First-principles data

At the harmonic transition-state theory on rev-vdW-DF2 level, the reaction RuO(EtCp)* → Ru(EtCp)* + O* on Ru(10-15) precovered with 11.8 O per nm² (1.35 nm² cell) (remark: this method missed its lab check on clean surfaces' barriers; the layer rearranges into a higher form than its reference, and a lower one may exist; the search may have missed a lower arrangement of the layer; may be too fast, as any rise to the separated fragments isn't counted) shows a base-10 logarithm of the forward reaction rate constant in s⁻¹ at 200 °C of 2.4, a base-10 logarithm of the forward reaction rate constant in s⁻¹ at 300 °C of 4.2 and a base-10 logarithm of the forward reaction rate constant in s⁻¹ at 400 °C of 5.5.
According to harmonic transition-state theory on RPBE//rev-vdW-DF2, the reaction CH3CH2OH* → CH3CH2O* + H* on Ir(111) precovered with 1.9 hfac per nm² (1.61 nm² cell, hfac: hexafluoroacetylacetonate) (remark: the reactant is unbound in this method, so this means little) has a base-10 logarithm of the forward reaction rate constant in s⁻¹ at 200 °C of 8.2, a base-10 logarithm of the forward reaction rate constant in s⁻¹ at 300 °C of 9.1 and a base-10 logarithm of the forward reaction rate constant in s⁻¹ at 400 °C of 9.7.
According to harmonic transition-state theory on r2SCAN+rVV10//rev-vdW-DF2, the reaction Rh(MeCp)(chd)* → Rh(MeCp)* + chd* on Rh(111) precovered with 7.6 O per nm² (1.57 nm² cell, chd: 1,3-cyclohexadiene) (remark: the same calculation in rev-vdW-DF2 missed its lab check on clean surfaces' barriers; includes a transfer of charge that depends on the cell, and is probably overstated; the layer has a lower arrangement that the search missed; the search may have missed a lower arrangement of the layer; DFT didn't follow the whole path; the slab's lower magnetic state isn't used; may be too fast, as any rise to the separated fragments isn't counted) has a base-10 logarithm of the forward reaction rate constant in s⁻¹ at 200 °C of 4.4, a base-10 logarithm of the forward reaction rate constant in s⁻¹ at 300 °C of 5.6 and a base-10 logarithm of the forward reaction rate constant in s⁻¹ at 400 °C of 6.5.